DFT results

[r²SCAN] YCu3Ga2 [Cmmm]: shear modulus = 64.7 GPa, Young's modulus = 164 GPa, Poisson ratio = 0.26, density = 7.50 g/cm³, hydrostatic bulk modulus = 116 GPa, universal anisotropy index = 0.09
[r²SCAN] Yb2ScSbO6 [P2_1/c]: wavelength (dip in reflectance) = 560 nm, reflectance (dip in reflectance) = 3 %
[r²SCAN+U] Cr3BO6 [Pnma]: shear modulus = 123 GPa, Young's modulus = 311 GPa, Poisson ratio = 0.26, density = 4.74 g/cm³, hydrostatic bulk modulus = 219 GPa, universal anisotropy index = 0.11
[r²SCAN] Fe3Co5 [P4/mmm]: colour CIELAB (L*) = 77, colour CIELAB (a*) = 1, colour CIELAB (b*) = 2, colour CIELAB (C*) = 2
[r²SCAN] Zr2Ir2Ga [C2/c]: permittivity at 633 nm (ε1) = 3.0, permittivity at 633 nm (ε2) = 22
[r²SCAN] KAg2IrF8 [P2/m]: electrons per atom (filled shells, K 3p) = 6.0, band centre from the Fermi level (filled shells, K 3p) = -11.29 eV, electrons per atom (filled shells, Ag 4d) = 9.7, band centre from the Fermi level (filled shells, Ag 4d) = -1.97 eV, electrons per atom (filled shells, Ir 5d) = 6.4, band centre from the Fermi level (filled shells, Ir 5d) = -3.56 eV
[r²SCAN] Na2SnGe2O6(OH)2 [P-1]: energy above hull = 0.0 meV/atom, cohesive energy = 4.46 eV/atom, density = 4.15 g/cm³, formation energy with spin-orbit coupling = -1.758 eV/atom; vs expt.: density 4.24 g/cm³ (single crystal, X-ray density)
[HSE] C16H14CdN4O2Se2 [P2_1/c]: theoretical least direct gap = 3.51 eV, theoretical band gap with spin-orbit coupling = 3.40 eV
[r²SCAN+U+rVV10] RbBiCuBr6 [P1]: volume = 34.6 Å³/atom
[r²SCAN+rVV10] CsErNb6Br18 [P-31c] (remark: 4f levels left out): energy above hull = 0.0 meV/atom, density = 5.18 g/cm³
[r²SCAN] Ti2TaW2Mo4 [C2/m]: states at the Fermi level = 0.71 per eV per atom
[r²SCAN] Gd(SeO4)Cl [C2/m]: field gradient Vzz (Gd) = -1.67 ×10²¹ V/m², field gradient's asymmetry (Gd) = 0.73, quadrupole coupling size (Gd) = 51.2 MHz, highest NQR line (Gd) = 27.8 MHz, field gradient Vzz (Se) = -3.89 ×10²¹ V/m², field gradient's asymmetry (Se) = 1
[r²SCAN] CaYAgS3 [C2/m]: electrons per atom (filled shells, Ag 4d) = 9.8, band centre from the valence band top (filled shells, Ag 4d) = -3.76 eV, electrons per atom (filled shells, Y 4d) = 1.8, electrons per atom (filled shells, S 3p) = 5.0, band centre from the valence band top (filled shells, S 3p) = -2.91 eV
[r²SCAN] Zn3InGaO6 [Cm]: distance to the next valence band = 0.01 eV
[r²SCAN+rVV10] CsPd2Cl5 [Pnma]: formation energy = -1.14 eV/atom
[r²SCAN] LuMg3Rh4 [R-3m]: states at the Fermi level = 0.46 per eV per atom
[r²SCAN+rVV10] ZrPoO [P4/nmm]: electron density of states mass = 3.9 m_e, effective density of conduction states at 300 K = 1.9e+20 per cm³, distance to the next conduction band = 0.18 eV, hole mass = 0.41 m_e, hole density of states mass = 2.6 m_e, effective density of valence states at 300 K = 1e+20 per cm³
[r²SCAN+rVV10] CaAuSb [R3m], 121Sb Mössbauer parameters: mean isomer shift against InSb = 0.95 mm/s
[r²SCAN] Sr2Cu2HfS5 [C2/m]: electrons per atom (filled shells, Cu 3d) = 9.7, band centre from the valence band top (filled shells, Cu 3d) = -2.25 eV, electrons per atom (filled shells, Hf 5d) = 2.7, electrons per atom (filled shells, S 3p) = 5.0, band centre from the valence band top (filled shells, S 3p) = -3.57 eV
[r²SCAN] TmBO3 [C2/c]: distance to the next valence band = 0.00 eV
[r²SCAN+rVV10] C12H16N2 [P2_1/c]: mean Bader basin volume (C) = 8.9 Å³, mean Bader basin volume (H) = 6.7 Å³, mean Bader basin volume (N) = 22.0 Å³
[r²SCAN] Mg2MnTaN4 [P2/m]: reflectance (450 nm) = 33 %, reflectance (550 nm) = 29 %, reflectance (633 nm) = 27 %, reflectance (650 nm) = 26 %
[r²SCAN+rVV10] Hg3UTe2Cl6 [P2_1/c]: volume = 30.5 Å³/atom
[r²SCAN] CaLaY [I4mm]: plasma frequency = 1.94 eV, rms Fermi velocity = 2.33 ×10⁵ m/s, resistivity times mean free path = 32.7 ×10⁻¹⁶ Ω m², lowest plasma frequency = 1.93 eV, highest plasma frequency = 1.94 eV, resistivity times mean free path along best axis = 32.5 ×10⁻¹⁶ Ω m²
[r²SCAN] Sc4P3S [Cmmm]: states at the Fermi level = 0.22 per eV per atom
[r²SCAN] Fe2Rh5Pd [I4/mmm]: theoretical band gap = 0.00 eV
[r²SCAN] zirconium [P6_3/mmc]: absorption of a small sphere in water (400 to 700 nm) = 14 μm²/μm³, absorption of a small sphere in water (700 to 1350 nm) = 4.9 μm²/μm³
[r²SCAN+rVV10] AgMoBrCl6 [P1]: electron mass (at 18° from c) = 1.2 m_e, electron mass (at 7° from the normal to the bc plane) = 2.6 m_e, electron mass (at 23° from the normal to the ac plane) = 3.3 m_e
[HSE] SrPa2N4 [Cmcm]: theoretical least direct gap = 1.84 eV, theoretical band gap with spin-orbit coupling = 1.65 eV, theoretical least direct gap with spin-orbit coupling = 1.65 eV
[r²SCAN+rVV10] C19H15NO2S [P-1]: electrons per atom (filled shells, C 2p) = 2.8, band centre from the valence band top (filled shells, C 2p) = -5.41 eV, electrons per atom (filled shells, H 1s) = 0.7, band centre from the valence band top (filled shells, H 1s) = -6.42 eV, electrons per atom (filled shells, O 2p) = 4.8, band centre from the valence band top (filled shells, O 2p) = -4.96 eV
[r²SCAN] Sr3MgH8 [P6_3mc]: electron density of states mass = 1.7 m_e, effective density of conduction states at 300 K = 5.8e+19 per cm³, distance to the next conduction band = 0.00 eV, hole mass = 2.4 m_e, hole density of states mass = 3.9 m_e, effective density of valence states at 300 K = 1.9e+20 per cm³
[r²SCAN+rVV10] C2H12F5N6Sb [C2/m]: formation energy = -0.93 eV/atom